Computed values

When a neutral vacancy on the S sublattice (site 1 of 2) in Cd$_3$STe$_2$ in P3m1, trigonal (48-atom supercell) is calculated with DFT-r2SCAN, the mean outward NN displacement Δr around the defect is -0.138 Å and the max. displacement of host atoms is 0.921 Å.
When a neutral vacancy on the Se sublattice (site 1 of 2) in Hg$_3$Zn$_3$Se$_2$Te$_4$ in Cm, monoclinic (36-atom supercell) is calculated with DFT-r2SCAN, the mean outward NN displacement Δr around the defect is -0.100 Å and the max. displacement of host atoms is 2.362 Å.
We ran DFT-r2SCAN on a neutral Ge-on-Sb antisite in Au$_2$GeSb in R-3m, rhombohedral (28-atom supercell) and found that its mean outward NN displacement Δr around the defect is -0.116 Å and its max. displacement of host atoms is 0.123 Å.
When a neutral vacancy on the O sublattice (site 1 of 3) in Li$_2$MnSiO$_4$ in Pmn2$_1$, orthorhombic (32-atom supercell) is calculated with DFT-HSE06 (remark: doubtful: a label or description may not fit the structure that was computed), the mean outward NN displacement Δr around the defect is -0.115 Å.
When a neutral vacancy on the C sublattice in LaCoC in P4$_2$/mmc, tetragonal (24-atom supercell) is calculated with DFT-r2SCAN, the mean outward NN displacement Δr around the defect is 0.003 Å and the max. displacement of host atoms is 0.034 Å.
We ran DFT-r2SCAN on a neutral Si-on-Ge antisite in Ti$_3$Ni$_3$Ge$_2$Si in P-62m, hexagonal (27-atom supercell) and found that its mean outward NN displacement Δr around the defect is -0.034 Å and its max. displacement of host atoms is 0.058 Å.
We ran DFT-r2SCAN on a neutral vacancy on the Zn sublattice in Cd$_3$ZnSe$_4$ in Amm2, orthorhombic (32-atom supercell) and found that its mean outward NN displacement Δr around the defect is -0.014 Å and its max. displacement of host atoms is 0.102 Å.
When a neutral vacancy on the Pd sublattice in Sc$_2$PdCu in Fm-3m, cubic (32-atom supercell) is calculated with DFT-r2SCAN, the mean outward NN displacement Δr around the defect is -0.054 Å and the max. displacement of host atoms is 0.054 Å.
We ran DFT-r2SCAN on a neutral vacancy on the In sublattice in In$_2$PbMnCl$_6$ in R-3, rhombohedral (30-atom supercell) and found that its mean outward NN displacement Δr around the defect is 0.157 Å and its max. displacement of host atoms is 0.406 Å.
When a neutral Zn vacancy (next to 1 S, 1 Se and 2 Te) in Zn8SSeTe6 in Pmm2 (32-atom cell) is calculated with DFT-r2SCAN, the mean outward NN displacement Δr around the defect is -0.045 Å and the max. displacement of host atoms is 0.175 Å.
We ran DFT-r2SCAN on a neutral Hf-on-Zr antisite in Hf$_3$ZrSb$_2$As$_2$ in P3m1, trigonal (32-atom supercell) and found that its mean outward NN displacement Δr around the defect is -0.017 Å and its max. displacement of host atoms is 0.022 Å.
We ran DFT-r2SCAN on a neutral Y vacancy in CaYPd6 in P4/mmm (32-atom cell) and found that its mean outward NN displacement Δr around the defect is -0.077 Å and its max. displacement of host atoms is 0.078 Å.
We ran DFT-r2SCAN on a neutral vacancy on the Ge sublattice (site 1 of 3) in La$_2$Pd$_3$Ge$_5$ in C2/c, monoclinic (40-atom supercell) and found that its mean outward NN displacement Δr around the defect is 0.058 Å and its max. displacement of host atoms is 0.088 Å.
We ran DFT-r2SCAN on a neutral Li-on-Ta antisite in LiTaCoAl in F-43m, cubic (32-atom supercell) and found that its mean outward NN displacement Δr around the defect is -0.048 Å and its max. displacement of host atoms is 0.194 Å.
When a neutral Ru-on-Cu antisite in SrRuCuO$_5$ in C2/c, monoclinic (32-atom supercell) is calculated with DFT-r2SCAN, the mean outward NN displacement Δr around the defect is -0.073 Å and the max. displacement of host atoms is 0.241 Å.
We ran DFT-r2SCAN on a neutral In-on-Ag antisite (site 3 of 10) in Ag$_{10}$In$_3$SnSb$_2$ in Pm, monoclinic (32-atom supercell) and found that its mean outward NN displacement Δr around the defect is 0.049 Å and its max. displacement of host atoms is 0.142 Å.